DFT results

| crystal | symmetry | theory | K0 [GPa] |
|---|---|---|---|
| CoGeSn | F-43m, cubic | r²SCAN | 120 |
| AsCaRh6Si3 | P-6m2, hexagonal | r²SCAN | 201 |
| Nb2Se3 | P21/m, monoclinic | r²SCAN+rVV10 | 81 |
| Al8Mn4Tb | I4/mmm, tetragonal | r²SCAN | 96 |
| Co10Ge3O16 | R-3m, rhombohedral | r²SCAN+U+rVV10 | 187 |
| Bi4ThY3 | Cmmm, orthorhombic | r²SCAN | 63 |
| chalcopyrite BCuSe2 | - | r²SCAN | 98 |
| K2CeMnO4 | P2/c | r²SCAN+U | 83 |